Calculated properties

clean CoSi2(111) with the surface stacking sequence Si/Co/Si, surface Co atom (bonded to 7 Si, and to I and Ti of the adsorbate; 0.4 Å below the adsorbate-free surface's top heavy atom; one of 2 alike) beside reacted TiI4 (split into I3Ti (on Co and Si) and I (on Co and Si)), at a coverage of 0.91/nm² | r2SCAN+rVV10 (remark: other products may be lower) | smallest bond length d(Co–Si) 2.26 Å | distance from Co to its farthest bonded Si neighbor 2.49 Å | bond length between surface Co and adsorbate I 2.66 Å | bond length between surface Co and adsorbate Ti 2.83 Å